Computed values

compound, symmetry, case, method, remark, result, expt.
MgNi2Al, P4/mmm, -, mBEEF, -, formation enthalpy -0.52 eV atom⁻¹, -
TiW2RuN4, P-3m1, -, r2SCAN+SOC, -, calculated band gap 0.00 eV, -
Ti2Pt2Ni2InAl, P-4m2, uniaxially strained by -1% along [001], SevenNet-0 (machine-learned potential), -, minimum optical phonon frequency ω_min at the Γ point (imaginary modes negative) -51.27 cm^-1, -
InBr2I, C2/m, -, DFT-LDA, -, electron effective mass m* 0.34 m₀, -
ordered Mg0.5Zn0.5O, Pmmn, under 8 GPa, M11, -, calculated band gap 11.12 eV, "Mg0.5Zn0.5O (alloy): band gap 4.5 eV (film, metastable solid solution)"
Mo2IrAl9, P312, -, MS-PBEl, -, formation enthalpy -0.30 eV atom⁻¹, -
LaIrAs, I4_1md, -, HSE06 hybrid DFT, -, calculated band gap 0.00 eV, "band gap 0 eV (a metal, no gap)"
BaCa2Al, P4/mmm, on the lattice of BaCa2Mg, DFT (PBEsol), doubtful, mean density of states in a window of roughly ±0.2 eV centred on EF 1.212 states/eV per atom, -
BaHfP2, R-3m, -, DFT (PBEsol), -, formation enthalpy -1.16 eV atom⁻¹, -
VPd2Ag, P4/mmm, -, r2SCAN meta-GGA, -, crystallographic density Dx 10.27 g/cm^3; average distance from each atom to its closest neighbor 2.678 Å; length of lattice vector a 2.785 Å; unit-cell parameter c 7.752 Å; mean distance between the silver site and the 12 closest atoms 2.854 Å, -
Mo4ZnC2P, P-6m2, -, DFT (PBEsol), -, minimum optical phonon frequency ω_min at the Γ point (imaginary modes negative) 88.10 cm^-1; 300 K lattice-scattering resistivity in the basal plane 27.38 uOhm cm; phonon-limited electrical resistivity ρc at 300 K 192.0 uOhm cm; electron-phonon coupling constant λ 0.737; electronic mean free path ℓ at 300 K 3.203 nm, -
Sc6GaN7, R-3, -, HSE06 hybrid DFT, -, calculated band gap 1.42 eV, -
Ga2AlAs3, I-4m2, (001) in-plane biaxial strain of -1%, r2SCAN meta-GGA, -, relative change in the (001) interplanar spacing 0.898 %, -
V5Ag, Cmmm, -, DFT (PBEsol), -, electrical resistivity at 300 K 35.3 uOhm cm, -
GaAl2In2BAs6, Cm, -, r2SCAN meta-GGA, -, formation enthalpy -0.31 eV atom⁻¹, -
Sc2SbO2, I4/mmm, -, MACE-MPA-0 (machine-learned potential), -, minimum optical phonon frequency ω_min at the Γ point (imaginary modes negative) 67.41 cm^-1, -